Simulation summary

| formula | symmetry | case | functional | remark | result |
|---|---|---|---|---|---|
| Mg7Y3Ru | P63/mmc | La_Y, on 1 of 12 sublattice sites | r2SCAN+SOC | doubtful: it includes the strain energy of another functional's geometry | substitutional energy 0.08 eV |
| Tl2ZrSe3 | P21/m | (010) facet, 6.0 Å thick layer | hybrid DFT (HSE06) | - | surface energy σ 0.31 J m-2 |
| Rh4CoNi5 | C2/m | (110) facet, 10.5 Å thick layer | DFT (LDA) | - | net spin moment 0.64 Bohr magnetons per atom |
| Ba3Cu2O5 | Immm | - | MACE-MPA-0 (machine-learned potential) | - | frequency of the lowest Γ-point optical mode (negative values denote imaginary frequencies) 68.92 cm^-1 |
| CuAgBiO3 | Pc | - | DFT (r2SCAN) | - | modulus of rigidity (Hill average) 27.87 GPa; Hill-averaged Young's modulus 74.69 GPa; maximum zone-centre phonon frequency ω_max of the modelled cell 513.5 cm^-1; Hill-averaged Poisson ratio 0.340; polycrystalline longitudinal sound velocity 3.698 km s⁻¹; polycrystalline transverse sound velocity 1.822 km s⁻¹ |
| MgCu2In2S5 | Cm | (010) surface, 5.9 Å film | DFT-PBEsol | - | theoretical E_gap 0.00 eV |
| BaReF6 | R-3m | (11-20) facet, 11.2 Å thick layer | hybrid DFT (HSE06) | - | surface energy σ 0.20 J m-2 |
| 2H-BaNiO3 | P63/mmc | W_Ni, on 1 of 6 sublattice sites | PBE0 | - | theoretical width of the largest electronic gap close to EF 3.259 eV; theoretical energy gap between occupied and unoccupied states 3.259 eV; M_tot per cell 2 μ_B; maximum local spin moment 0.848 μ_B |
| Sc3Zr | C2/m | - | HSE03+SOC | - | electronic DOS in a window of about ±0.4 eV centered on the Fermi energy 1.332 states/eV per atom |
| CeTeCl | P4/nmm | (100) facet, 6.6 Å thick layer | PBEsol+SOC | - | electronic DOS in a window of about ±0.2 eV centered on the Fermi energy 2.818 states/eV per atom; maximum local spin moment 0.938 μ_B; highest atom-resolved orbital moment mL in absolute value 1.204 μ_B |
| Cu2CdGeTe4 | I-42m | Ca substituting for Cd, 1 in 4 | DFT (r2SCAN) | - | theoretical width of the largest electronic gap close to EF 0.259 eV; theoretical energy gap between occupied and unoccupied states 0.228 eV |
| AuAg6Zn2 | C2/m | (110) facet, 11.4 Å thick layer | r2SCAN+SOC | doubtful: it includes the strain energy of another functional's geometry | surface energy σ 1.09 J m-2 |
| In4Ga3AlN8 | Cmm2 | As substituting for N (next to 3 Ga and 1 In), 1 in 16 | DFT-PBEsol | - | substitutional energy 2.08 eV |
| Ag7Al3 | Pm | Cd_Ag (site 3 of 7), on 1 of 28 sublattice sites | DFT (r2SCAN) | - | electronic DOS in a window of about ±0.4 eV centered on the Fermi energy 0.235 states/eV per atom |
| LaAuSn | F-43m | - | hybrid DFT (HSE06) | - | theoretical E_gap 0.35 eV |
| In3Al3P4As2 | P3m1 | neutral V_In (site 1 of 3), simulation box of 36 atoms | DFT-PBEsol | doubtful | M_tot per cell 0.239 μ_B; maximum local spin moment 0.041 μ_B |